| Formula | Space group | System | Method | Remark | Result |
|---|---|---|---|---|---|
| cubic Sc2O3 | Ia-3 | (Zr_Sc–Vac_O) defect complex, charge -1, on the Sc site with 6 O at 2.08 to 2.16 Å, atom: Sc with 5 O at 2.05 to 2.27 Å, 2.1 Å from the defect | r2SCAN ΔSCF | such values missed their lab check, which had only other elements | core-level Sc 2p binding-energy shift (relative to the same site in the perfect crystal) -2.28 eV; core-level Sc 2p binding-energy shift (relative to the mean over Sc's sites in the perfect crystal) -2.31 eV; initial-state part of the Sc 2p shift (relative to the same site in the perfect crystal) -0.91 eV; final-state (screening) part of the Sc 2p shift (relative to the same site in the perfect crystal) -1.37 eV |
| w-AlN | - | (Be_Al–Sc_Al) defect complex, charge -1, atom: Sc with 5 N at 2.01 to 2.82 Å, part of the defect | r2SCAN ΔSCF | such values missed their lab check, which had only other elements | core-level Sc 2p binding-energy shift (relative to Sc on Al's site at charge 0) -0.59 eV; initial-state part of the Sc 2p shift (relative to Sc on Al's site at charge 0) -0.57 eV; final-state (screening) part of the Sc 2p shift (relative to Sc on Al's site at charge 0) -0.02 eV |
| wurtzite GaN | P63mc | Sc on Ga's site next to interstitial N, charge -1, atom: Sc with 5 N at 1.99 to 2.12 Å, part of the defect | PBEsol ΔSCF on r2SCAN geometries | such values missed their lab check, which had only other elements | core-level Sc 2p binding-energy shift (relative to Sc on Ga's site at charge 0) -1.23 eV |
| 4H-SiC | - | (Be_Si–Sc_Si) defect complex, 4H polytype, charge -1, on the Si site with 4 C at 1.88 to 1.89 Å, atom: Sc with 5 C at 2.10 to 2.91 Å, part of the defect | HSE06 ΔSCF on r2SCAN geometries | such values missed their lab check, which had only other elements; HSE06 may give another structure | core-level Sc 2p binding-energy shift (relative to Sc on Si's site at charge -1) 0.80 eV |